compound	symmetry	functional	remark	magnetic moment [μB/atom]
CuAgSrTe<sub>2</sub>	Pnma, orthorhombic	HSE06+D3	-	0.0
NaMg<sub>5</sub>Nb<sub>5</sub>O<sub>21</sub>S	P1, triclinic	r²SCANh	-	0.0
Hf<sub>4</sub>O<sub>2</sub>N<sub>3</sub>	R-3m, rhombohedral	DFT-r2SCAN	-	0.0
W<sub>2</sub>P	P4/nmm, tetragonal	DFT (LDA)	-	0.0
Ga<sub>2</sub>CuSr<sub>2</sub>P<sub>3</sub>	P-6m2, hexagonal	DFT-r2SCAN	-	0.0
Nd3AlBr3	Pm-3m	r²SCAN+rVV10	4f moments left out	0.0
Ta<sub>3</sub>GaAg<sub>3</sub>KO<sub>12</sub>	P2<sub>1</sub>/m, monoclinic	DFT-PBEsol	the magnetic order is undecided	0.1
Pt<sub>4</sub>HgTe<sub>3</sub>	Cm, monoclinic	DFT-r2SCAN	-	0.0
GaInTe<sub>2</sub>	P6<sub>3</sub>mc, hexagonal	DFT-HSE06	-	0.0
AlGaP<sub>2</sub>	Pmc2<sub>1</sub>, orthorhombic	DFT-HSE06	-	0.0
KLa4Ti12Bi18	Cmmm	r²SCAN+rVV10	the magnetic order is undecided	0.0
Pr<sub>2</sub>Si<sub>2</sub>C<sub>9</sub>	P6/mmm, hexagonal	r²SCAN+rVV10	4f moments left out	0.0
TlSbO<sub>4</sub>	C2/c, monoclinic	DFT-r2SCAN	-	0.0
ZnCoMo	F-43m, cubic	DFT-r2SCAN	-	0.0
PtTa	Pmma, orthorhombic	DFT-r2SCAN	the magnetic order is undecided	0.0
IrY<sub>8</sub>	P-3m1, trigonal	DFT-r2SCAN	the magnetic order is undecided	0.0
AlFeW<sub>12</sub>	Cmmm, orthorhombic	DFT-r2SCAN	-	0.0
TiHfNiO<sub>5</sub>	Pnma, orthorhombic	r²SCAN+U	-	0.0
alpha-Fe<sub>2</sub>SiO<sub>4</sub>	-	r²SCAN+U	-	0.0
Be<sub>4</sub>TeO<sub>7</sub>	P6<sub>3</sub>mc, hexagonal	DFT-r2SCAN	-	0.0
Ca2Ni3O8	C2/m	r²SCAN+U+rVV10	-	0.0
Sc<sub>7</sub>BaAs<sub>4</sub>S<sub>4</sub>	Pmmm, orthorhombic	DFT-r2SCAN	-	0.0
AlYSr<sub>4</sub>O<sub>6</sub>Cl<sub>2</sub>	Pmma, orthorhombic	r²SCAN+rVV10	-	0.0
PtCs<sub>2</sub>Te<sub>3</sub>	P2<sub>1</sub>/m, monoclinic	r²SCAN+rVV10	-	0.0